First-principles data

Calculations on GaInSb2 [P3m1, no. 156] with PET-OMat-S+D3(BJ) (machine-learned potential) (remark: without LO-TO splitting) yield a highest optical phonon frequency at Γ of 200 cm⁻¹.